## Mg2SO (Cmmm, #65), [010]–[100] shear strain: +3.6%
PBE0 results
calculated VBM–CBM gap: 4.0 eV

## TlHgFCl2 (P21/m)
r²SCAN+rVV10 results
effective mass of electrons: 0.78 m_0

## YZrSb2 (C2/m)
PET-MAD-S 1.6 (machine-learned potential) results
volume per atom: 27 Å^3/atom

## Mg2HgSTe2 (Imm2, #44)
MACE-MPA-0 (machine-learned potential) results
lowest zone-center optical phonon frequency (negative if imaginary): 29.17 cm-1